Relaxed structures from a DFT study of an N vacancy near the interface of pseudomorphic Al0.5Ga0.5N on GaN(0001)

They can include metastable forms and reference structures, such as a clean host or a free molecule. Learned potentials proposed many of the starting structures, and made any amorphous part.

A reaction's end (Al40Ga120HN159, charge +2), relaxed in r2SCAN:
320
Lattice="12.7344 0 0 0 11.0283 0 0 0 25.6158" pbc="T T T"
N 0 1.839 0.733
N 3.18 1.837 0.689
N 6.367 1.839 0.734
N 9.547 1.837 0.687
N 1.588 4.595 0.688
N 4.775 4.596 0.734
N 7.955 4.594 0.687
N 11.142 4.596 0.732
N 3.183 7.354 0.734
N 6.363 7.352 0.687
N 9.551 7.354 0.732
N 12.731 7.352 0.687
N 1.591 10.111 0.734
N 4.771 10.109 0.689
N 7.959 10.111 0.733
N 11.139 10.109 0.687
Ga 4.768 0.917 1.342
Ga 11.135 0.916 1.34
Ga 3.176 3.674 1.341
Ga 9.543 3.674 1.34
Ga 1.584 6.431 1.34
Ga 7.952 6.431 1.339
Ga 6.36 9.188 1.341
Ga 12.727 9.187 1.34
Ga 1.595 0.923 1.353
Ga 7.962 0.923 1.353
Ga 0.003 3.68 1.352
Ga 6.371 3.68 1.353
Ga 4.779 6.437 1.352
Ga 11.146 6.437 1.352
Ga 3.187 9.194 1.353
Ga 9.554 9.194 1.351
N 1.592 0.921 3.311
N 4.771 0.919 3.304
N 7.958 0.921 3.309
N 11.139 0.918 3.301
N 0 3.678 3.309
N 3.179 3.676 3.303
N 6.367 3.678 3.31
N 9.547 3.676 3.3
N 1.587 6.433 3.302
N 4.775 6.435 3.308
N 7.955 6.433 3.3
N 11.142 6.435 3.308
N 3.183 9.192 3.311
N 6.362 9.19 3.302
N 9.551 9.192 3.308
N 12.73 9.19 3.301
Ga 3.182 1.84 3.933
Ga 6.364 1.838 3.929
Ga 9.55 1.84 3.931
Ga 12.731 1.839 3.928
Ga 1.59 4.597 3.931
Ga 4.772 4.596 3.927
Ga 7.959 4.597 3.93
Ga 11.14 4.596 3.928
Ga 3.18 7.352 3.928
Ga 6.366 7.353 3.93
Ga 9.548 7.352 3.927
Ga 12.733 7.354 3.932
Ga 1.588 10.109 3.928
Ga 4.774 10.111 3.933
Ga 7.957 10.109 3.926
Ga 11.141 10.11 3.931
N 3.181 1.839 5.9
N 6.364 1.839 5.897
N 9.55 1.84 5.894
N 12.731 1.839 5.894
N 1.589 4.596 5.896
N 4.772 4.597 5.893
N 7.958 4.597 5.893
N 11.141 4.596 5.892
N 3.181 7.353 5.893
N 6.366 7.352 5.893
N 9.549 7.353 5.891
N 12.732 7.354 5.895
N 1.588 10.11 5.894
N 4.773 10.111 5.9
N 7.958 10.109 5.891
N 11.141 10.11 5.895
Ga 1.586 0.919 6.509
Ga 4.773 0.921 6.515
Ga 7.96 0.918 6.51
Ga 11.14 0.919 6.513
Ga 3.181 3.68 6.512
Ga 6.366 3.681 6.51
Ga 9.55 3.678 6.513
Ga 12.73 3.678 6.513
Ga 1.589 6.435 6.514
Ga 4.773 6.435 6.513
Ga 7.958 6.435 6.513
Ga 11.139 6.434 6.514
Ga 3.179 9.189 6.511
Ga 6.368 9.189 6.51
Ga 9.549 9.189 6.513
Ga 12.731 9.19 6.515
N 1.585 0.918 8.486
N 4.771 0.923 8.496
N 7.961 0.918 8.48
N 11.141 0.919 8.482
N 3.18 3.68 8.484
N 6.366 3.683 8.481
N 9.55 3.678 8.479
N 12.731 3.676 8.485
N 1.588 6.435 8.48
N 4.773 6.435 8.482
N 7.958 6.436 8.479
N 11.14 6.434 8.481
N 3.177 9.19 8.485
N 6.368 9.189 8.476
N 9.549 9.19 8.48
N 12.733 9.191 8.484
Ga 3.169 1.846 9.079
Ga 6.377 1.847 9.076
Ga 9.552 1.842 9.096
Ga 12.726 1.84 9.09
Ga 1.587 4.601 9.098
Ga 4.774 4.6 9.097
Ga 7.963 4.601 9.097
Ga 11.138 4.598 9.102
Ga 3.179 7.348 9.099
Ga 6.369 7.352 9.098
Ga 9.549 7.352 9.102
Ga 12.731 7.352 9.099
Ga 1.586 10.108 9.094
Ga 4.777 10.098 9.082
Ga 7.958 10.106 9.098
Ga 11.139 10.108 9.098
N 3.167 1.843 11.082
N 9.555 1.841 11.064
N 12.727 1.839 11.081
N 6.383 1.852 11.064
N 1.59 4.6 11.066
N 4.77 4.595 11.072
N 7.963 4.6 11.065
N 11.14 4.593 11.072
N 3.178 7.349 11.071
N -0.001 7.354 11.065
N 6.367 7.355 11.065
N 9.548 7.351 11.07
N 1.587 10.111 11.091
N 4.777 10.107 11.057
N 7.955 10.107 11.07
N 11.141 10.109 11.064
Ga 4.8 0.932 11.557
Ga 1.567 0.919 11.653
Ga 7.973 0.914 11.669
Ga 11.132 0.91 11.693
Ga 3.175 3.695 11.688
Ga 6.372 3.694 11.67
Ga 9.549 3.677 11.698
Ga 12.732 3.687 11.688
Ga 1.583 6.436 11.699
Ga 4.777 6.439 11.687
Ga 7.959 6.437 11.697
Ga 11.14 6.433 11.69
Ga 3.187 9.178 11.676
Ga 6.37 9.185 11.696
Ga 9.55 9.186 11.689
Ga 12.717 9.181 11.695
H 3.675 0.292 13.256
N 4.517 0.797 13.604
N 8 0.924 13.638
N 0.043 3.675 13.647
N 6.389 3.703 13.64
N 11.175 6.442 13.649
N 4.803 6.465 13.648
N 9.582 9.206 13.648
N 11.126 0.892 13.666
N 3.146 3.693 13.669
N 9.518 3.651 13.672
N 1.552 6.419 13.671
N 7.929 6.416 13.67
N 3.203 9.219 13.65
N 6.344 9.165 13.674
N 12.695 9.171 13.669
Ga 0.004 1.825 14.261
Al 9.58 1.84 14.259
Ga 6.564 1.945 14.327
Al 3.207 1.981 14.343
Al 1.574 4.615 14.265
Ga 4.782 4.631 14.284
Al 7.978 4.616 14.258
Ga 11.14 4.591 14.274
Ga 3.168 7.337 14.277
Al 6.377 7.343 14.262
Ga 9.555 7.349 14.273
Al 12.725 7.343 14.262
Al 4.8 10.004 14.318
Ga 1.56 10.069 14.284
Ga 7.969 10.09 14.282
Al 11.134 10.102 14.262
N 9.514 1.814 16.145
N 7.92 4.569 16.147
N 11.106 10.088 16.15
N 0.037 1.848 16.208
N 3.14 1.829 16.167
N 6.384 1.849 16.215
N 1.556 4.581 16.152
N 4.799 4.615 16.229
N 11.171 4.607 16.224
N 6.333 7.331 16.153
N 12.698 7.335 16.151
N 3.209 7.372 16.226
N 9.578 7.365 16.226
N 1.621 10.137 16.216
N 4.747 10.081 16.173
N 7.987 10.122 16.229
Al 1.584 0.92 16.817
Ga 4.763 0.898 16.823
Al 7.976 0.906 16.816
Ga 11.129 0.905 16.808
Al 0.002 3.683 16.801
Ga 3.165 3.705 16.838
Al 6.366 3.696 16.818
Ga 9.541 3.669 16.811
Ga 1.575 6.435 16.817
Al 4.779 6.444 16.81
Ga 7.952 6.426 16.813
Al 11.144 6.433 16.804
Al 3.185 9.186 16.815
Ga 6.374 9.171 16.831
Al 9.556 9.185 16.807
Ga 12.711 9.18 16.814
N 1.625 0.939 18.691
N 7.989 0.939 18.691
N 0.034 3.692 18.685
N 6.398 3.693 18.692
N 4.807 6.454 18.693
N 11.176 6.452 18.689
N 3.213 9.211 18.692
N 9.584 9.21 18.691
N 4.74 0.901 18.756
N 11.11 0.901 18.754
N 3.149 3.659 18.77
N 9.516 3.656 18.757
N 1.557 6.414 18.762
N 7.924 6.412 18.76
N 6.334 9.17 18.77
N 12.702 9.173 18.758
Ga 0.004 1.843 19.349
Al 3.174 1.836 19.348
Al 9.545 1.836 19.342
Al 1.579 4.593 19.347
Al 7.954 4.591 19.344
Ga 11.148 4.599 19.343
Al 6.361 7.345 19.348
Al 12.725 7.348 19.343
Ga 9.557 7.354 19.345
Al 4.768 10.103 19.347
Al 11.135 10.106 19.342
Ga 6.374 1.843 19.353
Ga 4.782 4.603 19.354
Ga 3.188 7.355 19.35
Ga 1.595 10.113 19.352
Ga 7.968 10.111 19.352
N 3.146 1.817 21.228
N 9.513 1.816 21.225
N 1.553 4.574 21.229
N 7.921 4.573 21.227
N 6.329 7.33 21.23
N 12.696 7.332 21.226
N 4.737 10.089 21.228
N 11.105 10.089 21.225
N 0.029 1.856 21.297
N 6.395 1.855 21.298
N 4.804 4.613 21.3
N 11.172 4.612 21.294
N 3.212 7.371 21.299
N 9.579 7.37 21.296
N 1.62 10.128 21.299
N 7.988 10.127 21.299
Al 1.594 0.922 21.878
Ga 4.763 0.913 21.88
Al 7.963 0.922 21.878
Ga 11.131 0.913 21.877
Al 0.001 3.679 21.877
Ga 3.171 3.671 21.879
Al 6.37 3.679 21.879
Ga 9.54 3.67 21.875
Ga 1.579 6.428 21.877
Al 4.778 6.437 21.879
Ga 7.948 6.427 21.877
Al 11.145 6.435 21.875
Al 3.186 9.193 21.878
Ga 6.356 9.184 21.878
Al 9.554 9.192 21.876
Ga 12.722 9.184 21.877
N 1.625 0.94 23.766
N 4.739 0.899 23.83
N 7.993 0.94 23.766
N 11.106 0.899 23.828
N 0.034 3.697 23.765
N 3.147 3.656 23.829
N 6.401 3.697 23.767
N 9.514 3.656 23.827
N 1.555 6.413 23.828
N 7.923 6.413 23.828
N 4.809 6.454 23.767
N 11.177 6.454 23.764
N 3.217 9.211 23.767
N 6.331 9.171 23.828
N 9.585 9.211 23.765
N 12.698 9.171 23.828
Ga 0.003 1.841 24.4
Al 3.178 1.837 24.409
Ga 6.371 1.841 24.401
Al 9.546 1.837 24.407
Al 1.586 4.594 24.407
Ga 4.778 4.598 24.401
Al 7.954 4.593 24.407
Ga 11.145 4.598 24.399
Ga 3.186 7.356 24.401
Al 6.362 7.351 24.407
Ga 9.554 7.355 24.398
Al 12.729 7.35 24.407
Ga 1.595 10.113 24.401
Al 4.77 10.107 24.409
Ga 7.963 10.112 24.399
Al 11.137 10.108 24.407

A reaction's end (Al40Ga120HN159, charge +2), relaxed in r2SCAN:
320
Lattice="12.7344 0 0 0 11.0283 0 0 0 25.6158" pbc="T T T"
N 0 1.839 0.734
N 3.18 1.837 0.689
N 6.367 1.839 0.733
N 9.548 1.837 0.687
N 1.589 4.594 0.689
N 4.775 4.596 0.734
N 7.956 4.594 0.687
N 11.143 4.596 0.733
N 3.184 7.353 0.734
N 6.364 7.351 0.687
N 9.551 7.353 0.732
N 12.731 7.351 0.687
N 1.592 10.111 0.734
N 4.772 10.108 0.688
N 7.959 10.11 0.732
N 11.139 10.108 0.687
Ga 4.769 0.916 1.341
Ga 11.135 0.916 1.34
Ga 3.176 3.673 1.342
Ga 9.544 3.673 1.34
Ga 1.585 6.43 1.341
Ga 7.952 6.43 1.339
Ga 6.361 9.187 1.34
Ga 12.727 9.187 1.34
Ga 1.596 0.922 1.354
Ga 7.963 0.922 1.352
Ga 0.004 3.679 1.353
Ga 6.371 3.679 1.353
Ga 4.779 6.436 1.353
Ga 11.146 6.436 1.351
Ga 3.187 9.194 1.353
Ga 9.555 9.193 1.352
N 1.592 0.92 3.311
N 4.772 0.918 3.303
N 7.96 0.92 3.308
N 11.139 0.918 3.301
N 0.001 3.677 3.31
N 3.18 3.675 3.304
N 6.367 3.677 3.31
N 9.548 3.675 3.3
N 1.588 6.431 3.303
N 4.776 6.434 3.31
N 7.956 6.432 3.3
N 11.143 6.434 3.308
N 3.184 9.191 3.309
N 6.364 9.189 3.301
N 9.552 9.191 3.308
N 12.731 9.189 3.301
Ga 3.183 1.838 3.933
Ga 6.366 1.837 3.927
Ga 9.55 1.838 3.931
Ga 12.731 1.837 3.928
Ga 1.591 4.595 3.933
Ga 4.774 4.594 3.929
Ga 7.96 4.596 3.93
Ga 11.14 4.595 3.927
Ga 3.182 7.352 3.927
Ga 6.368 7.353 3.93
Ga 9.549 7.352 3.927
Ga 12.733 7.353 3.931
Ga 1.589 10.108 3.928
Ga 4.775 10.109 3.931
Ga 7.957 10.108 3.927
Ga 11.142 10.11 3.932
N 3.183 1.837 5.9
N 6.366 1.837 5.893
N 9.551 1.838 5.894
N 12.732 1.837 5.894
N 1.591 4.594 5.9
N 4.774 4.594 5.897
N 7.96 4.595 5.893
N 11.141 4.595 5.892
N 3.182 7.353 5.892
N 6.367 7.352 5.893
N 9.55 7.352 5.891
N 12.732 7.353 5.894
N 1.59 10.108 5.894
N 4.775 10.108 5.895
N 7.958 10.109 5.891
N 11.142 10.109 5.895
Ga 1.587 0.917 6.509
Ga 4.777 0.917 6.512
Ga 7.959 0.917 6.513
Ga 11.14 0.918 6.515
Ga 3.183 3.675 6.516
Ga 6.37 3.675 6.509
Ga 9.55 3.676 6.513
Ga 12.73 3.675 6.512
Ga 1.59 6.436 6.511
Ga 4.775 6.436 6.51
Ga 7.959 6.433 6.513
Ga 11.14 6.433 6.513
Ga 3.182 9.19 6.513
Ga 6.368 9.19 6.513
Ga 9.549 9.189 6.513
Ga 12.731 9.189 6.514
N 1.586 0.915 8.486
N 4.776 0.916 8.483
N 7.959 0.918 8.481
N 11.142 0.919 8.484
N 3.184 3.673 8.497
N 6.372 3.674 8.48
N 9.551 3.675 8.479
N 12.73 3.673 8.485
N 1.59 6.437 8.478
N 4.775 6.438 8.481
N 7.959 6.433 8.478
N 11.141 6.433 8.481
N 3.181 9.191 8.486
N 6.368 9.191 8.478
N 9.549 9.189 8.48
N 12.732 9.19 8.483
Ga 3.182 1.823 9.079
Ga 6.37 1.836 9.097
Ga 9.549 1.839 9.098
Ga 12.729 1.836 9.094
Ga 1.582 4.603 9.083
Ga 4.788 4.601 9.076
Ga 7.964 4.598 9.096
Ga 11.135 4.597 9.099
Ga 3.18 7.352 9.098
Ga 6.373 7.355 9.096
Ga 9.549 7.352 9.102
Ga 12.73 7.352 9.099
Ga 1.587 10.102 9.091
Ga 4.779 10.104 9.097
Ga 7.959 10.108 9.101
Ga 11.138 10.107 9.099
N -0.001 1.835 11.091
N 3.178 1.823 11.083
N 6.364 1.836 11.071
N 9.553 1.84 11.064
N 1.59 4.601 11.058
N 4.794 4.605 11.064
N 7.965 4.597 11.064
N 11.138 4.595 11.07
N 0 7.352 11.067
N 3.178 7.352 11.073
N 6.372 7.355 11.064
N 9.547 7.35 11.071
N 1.586 10.103 11.083
N 4.778 10.107 11.066
N 7.957 10.108 11.069
N 11.141 10.109 11.065
Ga 3.206 3.693 11.557
Ga 1.579 0.899 11.654
Ga 4.787 0.906 11.688
Ga 7.964 0.915 11.686
Ga 11.127 0.91 11.695
Ga 6.384 3.673 11.67
Ga 9.549 3.673 11.696
Ga 12.723 3.688 11.677
Ga 1.585 6.439 11.696
Ga 7.959 6.433 11.699
Ga 11.139 6.436 11.691
Ga 4.78 6.45 11.669
Ga 3.191 9.19 11.687
Ga 6.372 9.19 11.697
Ga 9.548 9.188 11.691
Ga 12.717 9.183 11.697
H 2.09 3.044 13.255
N 7.996 0.935 13.646
N 2.948 3.519 13.605
N 6.395 3.686 13.64
N 4.792 6.47 13.639
N 3.207 9.232 13.648
N 9.581 9.205 13.648
N 4.769 0.882 13.669
N 11.109 0.896 13.669
N 0.034 3.683 13.65
N 9.519 3.653 13.669
N 1.554 6.433 13.675
N 7.922 6.411 13.673
N 11.176 6.45 13.65
N 6.338 9.173 13.669
N 12.701 9.189 13.669
Al 3.316 1.79 14.342
Ga 6.4 1.828 14.284
Al 9.545 1.84 14.262
Ga 12.684 1.835 14.285
Al 7.982 4.599 14.259
Ga 11.121 4.601 14.276
Al 1.51 4.673 14.319
Ga 4.958 4.713 14.326
Ga 3.166 7.372 14.284
Al 6.385 7.373 14.258
Ga 9.549 7.353 14.273
Al 12.721 7.367 14.263
Ga 1.577 10.119 14.262
Al 4.789 10.091 14.265
Ga 7.966 10.107 14.274
Al 11.131 10.105 14.262
N 7.917 4.572 16.147
N 6.327 7.327 16.147
N 3.153 1.808 16.167
N 9.518 1.818 16.151
N 0.037 1.853 16.216
N 6.395 1.852 16.229
N 1.551 4.589 16.173
N 4.79 4.607 16.215
N 11.169 4.611 16.225
N 12.698 7.339 16.151
N 3.207 7.376 16.228
N 9.575 7.367 16.226
N 1.619 10.141 16.209
N 4.744 10.089 16.152
N 7.986 10.124 16.227
N 11.105 10.091 16.15
Al 1.588 0.916 16.817
Ga 4.791 0.893 16.838
Al 7.969 0.915 16.808
Ga 11.122 0.905 16.814
Ga 3.157 3.679 16.823
Al 6.382 3.667 16.818
Ga 9.539 3.669 16.814
Al 12.727 3.684 16.815
Ga 7.949 6.427 16.811
Al 11.141 6.438 16.805
Ga 1.574 6.452 16.831
Al 4.772 6.456 16.817
Al 3.19 9.2 16.804
Ga 6.364 9.181 16.814
Al 9.551 9.189 16.805
Ga 12.714 9.189 16.81
N 1.625 0.941 18.691
N 7.992 0.939 18.692
N 0.031 3.693 18.692
N 6.396 3.697 18.692
N 4.805 6.451 18.692
N 11.176 6.453 18.69
N 3.213 9.214 18.687
N 9.584 9.21 18.69
N 4.742 0.899 18.77
N 11.111 0.902 18.758
N 3.149 3.657 18.756
N 9.514 3.658 18.76
N 1.557 6.418 18.769
N 7.923 6.414 18.759
N 6.332 9.17 18.761
N 12.703 9.175 18.756
Al 3.176 1.833 19.349
Al 9.543 1.836 19.343
Al 1.581 4.594 19.346
Al 7.952 4.594 19.344
Ga 11.145 4.602 19.347
Al 6.362 7.348 19.344
Ga 9.556 7.357 19.344
Al 12.723 7.352 19.345
Al 4.768 10.102 19.348
Ga 7.966 10.112 19.346
Al 11.134 10.106 19.342
Ga 0.004 1.842 19.352
Ga 6.378 1.842 19.354
Ga 4.781 4.601 19.354
Ga 3.188 7.361 19.351
Ga 1.597 10.114 19.351
N 3.146 1.818 21.228
N 9.514 1.817 21.226
N 1.554 4.574 21.227
N 7.92 4.574 21.227
N 6.329 7.331 21.227
N 12.696 7.333 21.228
N 4.737 10.088 21.229
N 11.105 10.089 21.225
N 0.029 1.856 21.299
N 6.396 1.857 21.3
N 4.803 4.613 21.299
N 11.172 4.613 21.297
N 3.213 7.372 21.298
N 9.579 7.37 21.295
N 1.621 10.128 21.298
N 7.987 10.127 21.297
Al 1.594 0.922 21.879
Ga 4.764 0.913 21.879
Al 7.963 0.921 21.877
Ga 11.13 0.913 21.877
Al 0.002 3.679 21.878
Ga 3.171 3.671 21.881
Al 6.37 3.679 21.879
Ga 9.539 3.67 21.876
Ga 1.579 6.429 21.877
Al 4.778 6.437 21.878
Ga 7.948 6.428 21.876
Al 11.144 6.437 21.876
Al 3.186 9.194 21.88
Ga 6.356 9.184 21.877
Al 9.553 9.193 21.875
Ga 12.722 9.186 21.878
N 1.626 0.94 23.767
N 4.739 0.899 23.829
N 7.993 0.94 23.765
N 11.107 0.899 23.828
N 0.034 3.697 23.766
N 3.147 3.656 23.83
N 6.401 3.697 23.767
N 9.514 3.656 23.828
N 1.556 6.413 23.828
N 7.923 6.413 23.828
N 4.809 6.454 23.766
N 11.177 6.454 23.765
N 3.217 9.211 23.767
N 6.331 9.17 23.828
N 9.585 9.211 23.764
N 12.698 9.171 23.828
Ga 0.003 1.841 24.4
Al 3.179 1.836 24.409
Ga 6.371 1.841 24.4
Al 9.546 1.836 24.407
Al 1.587 4.594 24.408
Ga 4.779 4.598 24.401
Al 7.954 4.594 24.407
Ga 11.146 4.598 24.399
Ga 3.187 7.355 24.401
Al 6.362 7.35 24.407
Ga 9.554 7.356 24.398
Al 12.729 7.351 24.407
Ga 1.595 10.113 24.401
Al 4.771 10.107 24.408
Ga 7.963 10.112 24.399
Al 11.137 10.107 24.407

A reaction's end (Al40Ga120HN159, charge +2), relaxed in r2SCAN:
320
Lattice="12.7344 0 0 0 11.0283 0 0 0 25.6158" pbc="T T T"
N 3.177 1.838 0.687
N 6.364 1.84 0.731
N 9.545 1.838 0.684
N 12.732 1.84 0.732
N 1.586 4.595 0.687
N 4.772 4.597 0.733
N 7.953 4.595 0.686
N 11.14 4.597 0.732
N 3.181 7.356 0.734
N 6.361 7.354 0.686
N 9.549 7.354 0.73
N 12.728 7.353 0.687
N 1.589 10.112 0.731
N 4.769 10.111 0.685
N 7.956 10.112 0.729
N 11.137 10.11 0.684
Ga 4.765 0.917 1.344
Ga 11.132 0.917 1.342
Ga 3.174 3.674 1.345
Ga 9.541 3.674 1.343
Ga 1.582 6.431 1.345
Ga 7.95 6.432 1.342
Ga 6.357 9.189 1.342
Ga 12.724 9.188 1.343
Ga 1.593 0.923 1.357
Ga 7.96 0.923 1.354
Ga 0.001 3.68 1.356
Ga 6.369 3.68 1.355
Ga 4.777 6.438 1.355
Ga 11.143 6.437 1.355
Ga 3.185 9.196 1.356
Ga 9.552 9.194 1.353
N 1.59 0.919 3.311
N 4.769 0.917 3.303
N 7.957 0.919 3.308
N 11.137 0.916 3.301
N 3.177 3.673 3.303
N 6.364 3.675 3.309
N 9.546 3.673 3.3
N 12.733 3.675 3.31
N 1.586 6.43 3.303
N 4.773 6.432 3.309
N 7.953 6.431 3.299
N 11.141 6.432 3.308
N 3.181 9.19 3.31
N 6.36 9.188 3.3
N 9.549 9.19 3.306
N 12.729 9.188 3.301
Ga 3.181 1.837 3.937
Ga 6.362 1.836 3.932
Ga 9.548 1.837 3.934
Ga 12.729 1.836 3.933
Ga 1.589 4.593 3.938
Ga 4.77 4.593 3.933
Ga 7.956 4.594 3.933
Ga 11.138 4.593 3.931
Ga 3.179 7.35 3.932
Ga 9.546 7.35 3.93
Ga 6.364 7.351 3.933
Ga 12.731 7.351 3.935
Ga 1.586 10.107 3.933
Ga 4.772 10.108 3.937
Ga 7.954 10.107 3.929
Ga 11.139 10.108 3.935
N 3.18 1.833 5.9
N 6.362 1.833 5.895
N 9.549 1.834 5.894
N 12.731 1.833 5.896
N 1.589 4.589 5.9
N 4.77 4.59 5.896
N 7.956 4.59 5.893
N 11.14 4.59 5.894
N 3.179 7.348 5.894
N 6.364 7.347 5.893
N 9.547 7.347 5.891
N 12.731 7.348 5.896
N 1.587 10.105 5.896
N 4.771 10.106 5.899
N 7.956 10.104 5.89
N 11.14 10.105 5.896
Ga 1.587 0.914 6.518
Ga 4.772 0.915 6.521
Ga 7.956 0.913 6.514
Ga 11.139 0.914 6.518
Ga 3.181 3.671 6.523
Ga 6.364 3.672 6.516
Ga 9.547 3.672 6.517
Ga 12.73 3.671 6.52
Ga 1.588 6.429 6.518
Ga 4.772 6.429 6.517
Ga 7.956 6.428 6.516
Ga 11.138 6.428 6.517
Ga 3.178 9.184 6.517
Ga 6.366 9.184 6.514
Ga 9.546 9.184 6.515
Ga 12.73 9.185 6.518
N 1.588 0.911 8.493
N 4.769 0.913 8.492
N 7.957 0.911 8.479
N 11.142 0.913 8.486
N 3.181 3.664 8.496
N 6.365 3.672 8.481
N 9.548 3.67 8.48
N 12.731 3.666 8.491
N 1.589 6.424 8.483
N 4.771 6.426 8.484
N 7.957 6.426 8.478
N 11.139 6.424 8.483
N 3.176 9.182 8.486
N 6.366 9.181 8.476
N 9.546 9.182 8.479
N 12.731 9.183 8.486
Ga 3.177 1.827 9.104
Ga 6.37 1.834 9.095
Ga 9.547 1.833 9.099
Ga 12.73 1.828 9.103
Ga 1.588 4.59 9.102
Ga 4.776 4.589 9.102
Ga 7.959 4.59 9.1
Ga 11.136 4.587 9.104
Ga 3.179 7.342 9.102
Ga 6.368 7.345 9.099
Ga 9.546 7.344 9.102
Ga 12.73 7.342 9.099
Ga 1.585 10.1 9.1
Ga 4.776 10.095 9.092
Ga 7.955 10.101 9.1
Ga 11.136 10.1 9.098
N 3.175 1.82 11.113
N 6.37 1.834 11.063
N 9.552 1.833 11.064
N 12.733 1.823 11.095
N 1.591 4.588 11.072
N 4.772 4.586 11.075
N 7.961 4.588 11.065
N 11.141 4.58 11.075
N 3.177 7.343 11.073
N 6.369 7.343 11.063
N 9.546 7.34 11.069
N 12.733 7.341 11.066
N 1.582 10.1 11.089
N 4.777 10.091 11.055
N 7.954 10.1 11.067
N 11.137 10.1 11.062
Ga 1.575 0.897 11.693
Ga 4.801 0.891 11.661
Ga 7.963 0.91 11.682
Ga 11.125 0.902 11.689
Ga 3.182 3.681 11.682
Ga 6.373 3.672 11.684
Ga 9.546 3.667 11.698
Ga 12.733 3.673 11.686
Ga 1.586 6.428 11.696
Ga 4.778 6.432 11.682
Ga 7.957 6.422 11.698
Ga 11.137 6.422 11.685
Ga 3.188 9.18 11.677
Ga 6.369 9.176 11.692
Ga 9.544 9.178 11.686
Ga 12.713 9.172 11.685
N 4.771 0.869 13.633
N 7.992 0.93 13.644
N 11.173 6.434 13.646
N 4.802 6.452 13.648
N 3.204 9.218 13.643
N 9.576 9.197 13.645
N 11.11 0.886 13.666
N 3.153 3.63 13.678
N 9.521 3.65 13.672
N 0.05 3.668 13.657
N 6.396 3.691 13.651
N 1.561 6.402 13.677
N 7.927 6.407 13.67
N 6.334 9.165 13.665
N 12.688 9.161 13.661
Al 3.255 1.809 14.111
Al 1.6 4.588 14.243
Ga 4.789 4.602 14.245
Al 12.724 7.331 14.243
Al 6.377 7.352 14.243
Ga 1.566 10.059 14.246
Al 4.785 10.091 14.244
Al 11.125 10.094 14.25
Ga 6.387 1.839 14.253
Al 9.543 1.837 14.25
Ga 12.698 1.826 14.253
Al 7.964 4.595 14.252
Ga 11.136 4.585 14.267
Ga 3.181 7.344 14.26
Ga 9.548 7.343 14.263
Ga 7.958 10.102 14.259
N 3.062 1.603 15.986
N 9.511 1.821 16.144
H 2.662 2.537 16.107
N 7.929 4.579 16.149
N 12.681 7.324 16.138
N 6.356 7.362 16.14
N 4.731 10.1 16.139
N 11.096 10.087 16.143
N 0.037 1.836 16.201
N 6.378 1.868 16.214
N 1.575 4.582 16.154
N 11.183 4.6 16.223
N 4.844 4.67 16.217
N 3.215 7.37 16.223
N 9.581 7.367 16.222
N 1.587 10.072 16.194
N 7.984 10.137 16.218
Al 1.51 0.809 16.802
Ga 4.794 0.901 16.801
Al 7.959 0.925 16.793
Ga 11.106 0.903 16.799
Al 0.002 3.67 16.805
Al 6.391 3.687 16.805
Ga 9.543 3.671 16.802
Ga 7.959 6.433 16.803
Al 11.133 6.424 16.798
Ga 1.552 6.491 16.808
Al 4.825 6.512 16.796
Al 3.187 9.191 16.79
Ga 6.368 9.205 16.8
Al 9.542 9.19 16.794
Ga 12.681 9.162 16.802
Ga 3.224 4.134 16.985
N 1.62 0.938 18.665
N 4.725 0.918 18.734
N 7.984 0.948 18.68
N 11.106 0.904 18.747
N 0.036 3.694 18.686
N 6.399 3.705 18.689
N 4.809 6.464 18.684
N 11.174 6.453 18.685
N 3.209 9.217 18.675
N 9.578 9.215 18.682
N 3.154 3.694 18.796
N 9.516 3.661 18.754
N 1.554 6.419 18.755
N 7.922 6.421 18.756
N 6.326 9.185 18.751
N 12.694 9.173 18.75
Al 3.166 1.836 19.33
Al 9.539 1.84 19.335
Ga 12.731 1.842 19.344
Ga 6.373 1.851 19.341
Al 7.959 4.601 19.339
Ga 11.141 4.602 19.342
Ga 3.189 7.367 19.346
Al 6.367 7.366 19.34
Ga 9.554 7.362 19.339
Al 12.716 7.354 19.343
Ga 1.592 10.107 19.346
Al 4.761 10.113 19.331
Ga 7.963 10.122 19.338
Al 11.127 10.109 19.335
Al 1.55 4.611 19.376
Ga 4.828 4.629 19.391
N 3.138 1.829 21.209
N 9.51 1.821 21.219
N 1.547 4.583 21.241
N 7.919 4.579 21.223
N 6.326 7.34 21.223
N 12.694 7.337 21.224
N 4.731 10.099 21.214
N 11.102 10.093 21.219
N 0.026 1.86 21.29
N 6.39 1.862 21.289
N 4.807 4.623 21.316
N 11.17 4.616 21.292
N 3.21 7.377 21.293
N 9.578 7.374 21.291
N 1.617 10.133 21.29
N 7.984 10.133 21.289
Al 1.59 0.927 21.874
Ga 4.758 0.921 21.873
Al 7.959 0.926 21.872
Ga 11.125 0.916 21.873
Ga 3.168 3.676 21.883
Al 6.376 3.682 21.884
Ga 9.537 3.674 21.874
Al 12.728 3.681 21.883
Ga 1.576 6.441 21.885
Ga 7.946 6.434 21.874
Al 11.141 6.44 21.874
Al 4.778 6.451 21.886
Al 3.184 9.201 21.874
Ga 6.352 9.195 21.872
Al 9.55 9.197 21.871
Ga 12.716 9.191 21.875
N 1.624 0.944 23.76
N 4.734 0.904 23.821
N 7.989 0.944 23.759
N 11.104 0.902 23.823
N 0.03 3.699 23.766
N 3.145 3.659 23.827
N 6.4 3.7 23.767
N 9.512 3.659 23.824
N 1.554 6.418 23.83
N 7.92 6.417 23.824
N 4.806 6.46 23.768
N 11.174 6.457 23.762
N 3.215 9.216 23.761
N 6.327 9.176 23.822
N 9.582 9.215 23.759
N 12.695 9.174 23.824
Ga 0 1.843 24.402
Al 3.175 1.839 24.41
Ga 6.368 1.843 24.401
Al 9.543 1.839 24.406
Al 1.583 4.596 24.41
Ga 4.777 4.603 24.403
Al 7.953 4.597 24.409
Ga 11.142 4.602 24.402
Ga 3.184 7.362 24.405
Al 6.361 7.356 24.408
Ga 9.552 7.359 24.398
Al 12.725 7.354 24.409
Ga 1.592 10.116 24.401
Al 4.767 10.112 24.407
Ga 7.96 10.116 24.398
Al 11.134 10.111 24.406
